DFT results

DFT-r2SCAN run on Ca6 Hf1 S8 (Fm-3m), uniaxial strain ε = +3% along [111] finished: harmonic average of the effective mass of holes over crystal directions = 0.678 m₀, strain energy = 5.359 meV atom⁻¹, uniaxial stress σ (positive in tension) = 2.465 GPa